First-principles data

| Crystal | Symmetry | System | Functional | Calculated energy gap [eV] |
|---|---|---|---|---|
| WFe2Ni | P4/mmm | -0.8% biaxial strain in the (001) plane | PBEsol+DMFT | 0.0 |
| Ag₃P₁₁ | Cm, no. 8 | - | GLLB-SC | 1.5 |